According to r²SCAN+rVV10, the coincidence interface of Al3Sc(111) with Ru(0001) (3:13 coincidence cell, rotation angle 16.1°, Ru strained by 2.7% and 2.7%) (remark: not checked against measurements; an idealized interface) has a W_sep for cleavage within the Al3Sc, interfacial Al3Sc layer left on the interface of 2.91 J/m2.